Computed values

PET-OMAD-S (machine-learned potential) gives Li2SiS3 (Cmc21) a shear modulus (Hill average) of 16.26 GPa, a Young's modulus (Hill average) of 42.78 GPa, a Poisson's ratio (Hill average) of 0.315, a longitudinal speed of sound in a polycrystal of 5.504 km/s, a transverse speed of sound in a polycrystal of 2.859 km/s and an elastic Debye temperature of 355.6 K.
HSE06 predicts that a (100)-oriented MgCu2SiS4 surface (No. 121) (slab thickness = 10.8 Å) has an ionization potential of 6.64 eV.